{"formula": "threefold-coordinated Si atom bonded to two Si and one O, close to the HfSiO4/Si(001) interface", "case": "0.6 Å into the Si from interface 2, the lower (001) face of Si against HfSiO4, total charge 0, reaction: Si-Cl + H2O → Si-OH + HCl", "xc": "r²SCAN", "remark": "one path at one site in one model; not checked against measurements", "ΔE_IS relative to a lone neutral passivated DB and H2O gas [eV]": -0.94, "energy of the final state with respect to the neutral passivated site alone and a free H2O molecule [eV]": 0.45}
{"formula": "Si₂Ge≡Si• centre near the interface of SiO2 on Si0.5Ge0.5(001) pseudomorphically strained to Si", "case": "0.8 Å into the Si0.5Ge0.5 from interface 2, total charge 0, reaction: Si-H + H2O → Si-OH + H2", "xc": "HISS", "remark": "one path at one site in one model; not checked against measurements", "ΔE_IS relative to a lone neutral passivated DB and H2O gas [eV]": 0.38, "energy of the activated complex (ref. charge-neutral passivated site alone and free H2O) [eV]": 1.82, "energy of the final state with respect to the neutral passivated site alone and a free H2O molecule [eV]": 0.28}
{"formula": "an As dangling bond (backed by one Al, one Ga and one In) near the interface of Al2O3 on As-terminated In0.5Ga0.5As(001)", "case": "1.1 Å into the In0.5Ga0.5As from interface 1, the upper As-terminated (001) face of In0.5Ga0.5As against Al2O3, total charge 0, reaction: As-H + H2O → As-OH + H2", "xc": "HISS", "remark": "one path at one site in one model; an end point may not be fully relaxed; may include a change elsewhere in the stack; not checked against measurements", "ΔE_IS relative to a lone neutral passivated DB and H2O gas [eV]": 0.16}